DFT results

Calculations on AlCl3 on Mo(110) with rev-vdW-DF2 (remark: some starts fell apart, so it may be short-lived) yield a zero-point energy change on adsorption of 0.01 eV, a net Bader charge on the adsorbate of -0.51 e, a work function change on adsorption (one adsorbate per 1.12 nm²) of -0.07 eV and a highest harmonic wavenumber of the adsorbate of 453 cm-1.

Calculations on the Si-terminated (10-11) slab of hexagonal MoSi2 with adsorbed cyclic CH2CH2CH2CH2CH2 with rev-vdW-DF2 yield a zero-point energy change on adsorption of 0 eV, a net Bader charge on the adsorbate of -0.05 e, a work function change on adsorption (one adsorbate per 1.07 nm²) of -0.17 eV and a highest harmonic wavenumber of the adsorbate of 2994 cm-1.

Calculations on CH2CHCHCH2 on Ru(0001) with rev-vdW-DF2 yield a zero-point energy change on adsorption of -0.05 eV, a net Bader charge on the adsorbate of -0.43 e, a work function change on adsorption (one adsorbate per 1.02 nm²) of -0.79 eV and a highest harmonic wavenumber of the adsorbate of 3071 cm-1.

Calculations on CH3CH(CH3)OH on W(110) with rev-vdW-DF2 yield a zero-point energy change on adsorption of 0.02 eV, a net Bader charge on the adsorbate of -0.02 e, a work function change on adsorption (one adsorbate per 1.14 nm²) of -0.93 eV and a highest harmonic wavenumber of the adsorbate of 3497 cm-1.